First-principles data

Formula	Case	Theory	Remark	¹¹⁵In C_Q [MHz]
amorphous In2O3	In atom (bonded to 6 O; 3.08 Å from the defect) at an O vacancy holding two H (charge 0; as two H on metals; the missing O was bonded to 4 In; nearest metals In at 2.0 Å, In at 2.2 Å, In at 2.3 Å, In at 2.4 Å and In at 3.3 Å)	LAK on r2SCAN geometries	such values missed their lab check, which had only other elements; a learned potential made the glass	-122